Calculated properties

tetragonal AgCo (space group P4/nmm), (110) surface, 5.8 Å thin film by PBE → theoretical bandgap energy 0.00 eV